First-principles data

| Crystal | Case | Method | Remark | Lowest formation energy plus long-range migration barrier (charge +1) [eV] |
|---|---|---|---|---|
| H interstitial in amorphous In-Ga-Zn-O (In:Ga:Zn = 1:2:1) | 171-atom cell, configuration 6, Fermi energy at the conduction band edge, ½H2 reference | r2SCAN | a learned potential made the glass; the activation energy is too high, to judge by measurements | -0.06 |
| interstitial H in amorphous In-Mg oxide (In:Mg = 5:1) | 145-atom sample no. 3, Fermi level at the conduction band minimum, against ½H2 | HSE06 | a learned potential made the glass; the activation energy is too high, to judge by measurements on In-Ga-Zn oxides | -0.07 |
| H interstitial in amorphous In-Ga-Zn-O (In:Ga:Zn = 2:2:1) | 168-atom cell, configuration 8, Fermi energy at the conduction band edge, ½H2 reference | r2SCAN | a learned potential made the glass; the activation energy is too high, to judge by measurements | -0.05 |